DFT results

compound & symmetry & case & method & remark & result \\
\hline
F occupying the oxygen site in amorphous 4:2:3 In-Ga-Zn oxide & - & O position, pre-defect bond distances (Å): 1.82 (Ga), 1.97 (Zn), 2.02 (Zn), 2.26 (In) & HSE06 (relaxed in HSE06) & a learned potential made the glass; not checked against measurements; one site in one model & transition level below conduction band (+1/-1) -0.86 eV \\
Ru(CH3C(O)CHC(CH2)O)(acac)2 adsorbed on Ru(10-15) & - & acac: acetylacetonate & r²SCAN+rVV10//rev-vdW-DF2 & the same calculation in rev-vdW-DF2 missed its lab check & formation energy (against Ru(s), CH4(g), H2O(g) and H2(g)) 12.36 eV \\
the first transition state in the aqueous cleavage of the Si-C bond of Si(CH2SiH3)2F-CH2SiH3 (a cluster model of SiC or SiCO) by acid hydrolysis with H3O⁺ & - & 3 further explicit waters, etchant at 1 mol/L, direct path with no adduct; at this point: 2 H transfers & B3LYP-D4/C-PCM & - & Si-C distance (bond to the leaving group) 1.940 Å; magnitude of the imaginary frequency 1081 cm-1 \\
(110)-oriented Si with an otherwise H-saturated surface & - & reaction SiH2Br2(g) → SiH2Br* + Br* (dissociative adsorption) at two bonded surface atoms (bare Si and bare Si), 1.25 nm² surface cell & transition-state theory on rev-vdW-DF2//r²SCAN+rVV10 & r2SCAN+rVV10 missed its lab check on barriers & log10 of the rate of crossing the barrier in s⁻¹ (from the gas at 1 Torr, per free site, 400 °C) 3.8; log10 of the rate of crossing the barrier in s⁻¹ (from the gas at 1 Torr, per free site, 600 °C) 3.1; log10 of the rate of crossing the barrier in s⁻¹ (from the gas at 1 Torr, per free site, 800 °C) 2.7; log10 of the rate of crossing the barrier in s⁻¹ (from the gas at 1 Torr, per free site, 1000 °C) 2.5 \\
the gas-phase reaction Ti(C5Me5)H3 → Ti(C5Me5)H2 + H & - & - & a collision-limit estimate on ωB97M(2)//PBE0-D3(BJ) & not checked against measurements; a structure keeps a stray imaginary mode & log10 of an upper bound on the high-pressure rate constant in s⁻¹ (200 °C) -8.7; log10 of an upper bound on the high-pressure rate constant in s⁻¹ (300 °C) -3.9; log10 of an upper bound on the high-pressure rate constant in s⁻¹ (400 °C) -0.6 \\
F$_{2}$ adsorbed on the clean anatase TiO$_{2}$(101) surface & - & coverage 0.86 per nm², reacted: split into 2 × F (on Ti), 1 F-F bond opened & r²SCAN+rVV10 & not checked against measurements; other products may be lower & reactive adsorption energy from the gas (negative if exothermic) -3.63 eV \\
gas-phase electron-impact dissociative ionization e + TeOF$_{4}$ → TeOF$_{3}$⁺ + F + 2e & - & - & CCSD(T)//ωB97X-D3(BJ) & not checked against measurements; a ground state's spin is unsure & thermochemical threshold energy at 0 K 14.42 eV \\
alpha-quartz SiO2 & P3221 & As on O's site, net spin 0 μB at charge +1 and 1 μB at charge 0 & HISS & the spin is unsure; a lower state was found & mass-weighted displacement ΔQ between the charge states (+1/0) 3.59 amu^½ Å; largest displacement of an atom between the charge states (+1/0) 0.30 Å \\
a single Ta adatom at a B step (with a triangular microfacet) of Cu(111) & - & - & transition-state theory on r²SCAN+rVV10 & this method missed its lab check on barriers; the adatom is metastable, as it's lower once it enters or rearranges the surface; functionals disagree on its spin; only a scale, as the barrier is under 3 kT & rate per path of hopping on the terrace (25 °C) 1.2e+11 s⁻¹; rate per path of hopping on the terrace (100 °C) 2.1e+11 s⁻¹; rate per path of hopping on the terrace (250 °C) 3.7e+11 s⁻¹; rate per path of hopping on the terrace (400 °C) 5.1e+11 s⁻¹ \\
OH⁻-induced splitting of GeH(OH)$_{2}$-SiH$_{3}$ (SiGe model cluster) at its Ge–Si bond under aqueous conditions & - & 3 added explicit waters, c(etchant) = 1 mol/L, along the associative path & ωB97M-V/SMD//B3LYP-D4 & this method missed its lab check & electronic energy of the reactant complex relative to the separated reactants -54.7 kJ/mol; electronic energy of the first transition state relative to the separated reactants (Ge-O forms and H transfer) -30.1 kJ/mol; electronic energy of the first intermediate relative to the separated reactants (adduct) -56.1 kJ/mol; electronic energy of the second transition state relative to the separated reactants (Ge-Si breaks) 10.5 kJ/mol; electronic energy of the second intermediate relative to the separated reactants (with the bond broken and a new group on the center) -2.0 kJ/mol; electronic energy of the third transition state relative to the separated reactants (H transfer) 18.0 kJ/mol \\
amorphous Si3N4 with 4.3 NH2 and 4.3 NH per nm² & - & surface Si atom (bonded to 4 N, and to N of the adsorbate; 1.7 Å below the adsorbate-free surface's top heavy atom) beside intact adsorbed NH3, coverage 0.86 per nm² & PBEsol ΔSCF on r²SCAN+rVV10 geometries & its lab check passed, but had no case like this; one small patch, and a learned potential made the glass; the surface is metastable, as it has a lower form & core-level Si 2p3/2 binding energy (from the vacuum level of the adsorbate-free surface, calibrated to one measured line) 105.37 eV; core-level Si 2p3/2 binding-energy shift (relative to the substrate's own line) 0.27 eV \\
reaction TaBr5(g) + 9/2 SiH4(g) → TaSi2(s) + 5/2 SiBr2(g) + 9 H2(g) & - & - & ωB97M(2) with measured sublimation enthalpies and rev-vdW-DF2's formation energy of the solid & the same calculation in ωB97M-V missed its lab check & reaction enthalpy at 298 K 1.90 eV \\